DFT results

DFT (PBEsol) run on GaAg2BaGe (#119) (remark: without LO-TO splitting) finished: top zone-centre optical mode = 166 1/cm
PET-OMat-S (machine-learned potential) run on BaMgO2 (Pnma) finished: average volume per atom = 16.3 Å3/atom
DFT (PBEsol) run on CuNb4Sc (#123) finished: N(E) within ~0.2 eV of EF = 1.028 states/eV per atom, direction-averaged Drude plasma frequency = 5.146 eV, Drude plasma frequency for light polarized in the basal plane = 5.842 eV, Drude plasma energy ħω_p along the c axis = 3.346 eV, ρ0λ averaged over transport directions = 8.690 10⁻¹⁶ Ω m², ρλ figure of merit for basal-plane transport = 6.810 10⁻¹⁶ Ω m²
rMS-RPBEl run on Sn2Ag2AuSb (#166) finished: formation energy = 0.16 eV atom⁻¹
DFT (r2SCAN) run on NbScSr2O6 (#225) finished: average volume per atom = 13.3 Å3/atom
r²SCAN+D3(BJ) run on HfS3 (P21/m), -3% uniaxial strain along [010] finished: longest center-to-vertex distance in the Hf coordination polyhedron = 2.706 angstrom, mean strain normal to the load axis = 0.695 %
DFT (r2SCAN) run on AlTaZrC (#187) finished: N(E) within ~0.2 eV of EF = 0.365 states/eV per atom
DFT (PBEsol) run on Hg3CdTe2Se2 (#5) finished: incompressibility = 46 GPa
PET-MAD-S 1.6 (machine-learned potential) run on Al4ZnTi5 (#123) finished: c44 = 108.5 GPa, isotropic Poisson ratio (VRH) = 0.256, longitudinal sound velocity vl (polycrystalline) = 6.789 km s⁻¹, isotropic aggregate VS = 3.888 km s⁻¹, ΘD (elastic) = 511.6 K
DFT (PBEsol) run on MgAs4O8 (#2) finished: incompressibility = 29 GPa
DFT (PBEsol) run on Na2AuCoO4 (Cm) (remark: doubtful: it relaxed to a cell whose proportions differ from the given one's by over 8%) finished: net spin moment = 0.00 μB per atom
DFT (PBEsol) run on SnHgAg2S3Se (#8), uniaxial strain ε = +1% along [010] finished: average volume per atom = 24.8 Å3/atom
DFT (PBEsol) run on Mo2TaN (#12) finished: average volume per atom = 13.3 Å3/atom
hybrid DFT (HSE06) run on Ti2Hf2O (#123) finished: calculated bandgap = 0.00 eV
DFT (PBEsol) run on Zn4Cd2SeS5 (#1), uniaxial strain ε = +3% along [001] finished: frequency of the lowest Γ-point optical mode (negative values denote imaginary frequencies) = 50.50 1/cm, average ε∞ = 6.477, isotropically averaged refractive index n(λ → ∞) = 2.545
DFT (r2SCAN) run on Ga3B4As7 (#160) finished: hole effective mass mh* harmonically averaged over directions = 0.214 m0
AM05 run on CuAuV2 (#99) finished: average volume per atom = 13.6 Å3/atom
hybrid DFT (HSE06) run on Ge3Si4C7 (#160) finished: formation energy = -0.01 eV atom⁻¹
DFT (LDA) run on Bi4MgO8 (#2) finished: calculated bandgap = 0.46 eV
DFT (r2SCAN) run on Hf4CN3 (#221) finished: formation energy = -1.74 eV atom⁻¹
hybrid DFT (HSE06) run on SiSn (#51), P = 4 GPa finished: calculated smallest valence-to-conduction band gap at the same k-point = 0.274 eV
PET-OMAD-S (machine-learned potential) run on ZnPd3 (#221), (001) plane strained biaxially by -0.75% finished: frequency of the lowest Γ-point optical mode (negative values denote imaginary frequencies) = 135.5 1/cm
AM05 run on Fe2Co (I4/mmm), at 4 GPa finished: N(E) within ~0.2 eV of EF = 0.583 states/eV per atom, mean Fermi velocity ⟨vF⟩ = 4.324 10⁵ m/s, spin polarization near the Fermi level = -46.78 %, maximum site-projected spin moment = 2.542 μB
DFT (r2SCAN) run on K2Li2TiSe4 (C2/m) finished: average volume per atom = 23.2 Å3/atom
rVV10 run on NbReMo2Se8 (Pmm2) finished: average volume per atom = 21.4 Å3/atom
SevenNet-l3i5 (machine-learned potential) run on PdCoZr4 (#123) (remark: without LO-TO splitting) finished: top zone-centre optical mode = 222 1/cm
r²SCAN+SOC run on Ru2WNbTa2 (#65), uniaxial strain ε = -3% along [001] finished: N(E) within ~0.2 eV of EF = 0.617 states/eV per atom
SCAN+rVV10 run on Cd2STe (#31), P = 1 GPa finished: calculated bandgap = 0.70 eV
hybrid DFT (HSE06) run on PbC2Si5 (Cm) finished: average volume per atom = 15.9 Å3/atom
PET-OMAD-S (machine-learned potential) run on NiRh (#123) finished: incompressibility = 257 GPa
PET-OMat-S (machine-learned potential) run on Mo6PtGa (Pm-3) finished: longitudinal sound velocity vl (polycrystalline) = 5.446 km s⁻¹, isotropic aggregate VS = 2.725 km s⁻¹, ΘD (elastic) = 364.8 K
DFT (PBEsol) run on hexagonal RhB (remark: without LO-TO splitting) finished: top zone-centre optical mode = 593 1/cm